First-principles data

compound  system  functional  remark  activation energy of the reaction from the adsorbed state, from the local Arrhenius slope at 250 °C [eV]  log10 k_fwd (k_fwd in s⁻¹, adsorbed reactant) at 250 °C  log10 of the reverse rate constant in s⁻¹ at 250 °C  log10 of the reaction probability at 250 °C
amorphous SiO2 with 4.1 F per nm²  reaction Ru(tmm)(CO)3 → Ru(tmm)(CO)2* + CO (Ru(tmm)(CO)3 = tricarbonyl(trimethylenemethane)ruthenium), 1.45 nm² cell, gas at 10 Pa  transition-state theory on rev-vdW-DF2//r2SCAN+rVV10  this method missed its lab check on sticking probabilities; a lower path may exist; one patch of a glass that a learned potential made; the slab has a lower form  2.05  -6.0  9.6  -18.8
a-Si3N4 surface bearing 4.3 NH2 groups and 4.3 NH groups per nm²  reaction [C4H10N]H* + HfCp(NMe2)3 → [C4H10N]Hf(C5H5)(NMe2)2* + HNMe2 (HfCp(NMe2)3 = (cyclopentadienyl)tris(dimethylamido)hafnium) at a full inhibitor layer of butylamine (bound by BuNH2 → C4H11N*; 1.7 per nm²), less one molecule per cell,, lateral cell area 1.16 nm², under 10 Pa of gas  transition-state theory on optB88-vdW//r2SCAN+rVV10  not checked against measurements; its edge-sharing tetrahedra may be unusually reactive; one patch of a glass that a learned potential made; the slab has a lower form; with estimated vibrations  0.70  5.0  12.8  -1.2